formula; system; method; remark; total spin population on the B atoms [electrons]; total spin population on the N atoms [electrons]; total spin population on the O atoms [electrons]; total spin population on the S atoms [electrons]
cubic boron nitride; O dopant on a N site complexed with a S dopant on a N site, charge +1, spin 1/2, about Cs symmetry; DD-PBE0 on HSE06 geometries; this charge is never the stable one; 0.74; 0.12; 0.08; 0.06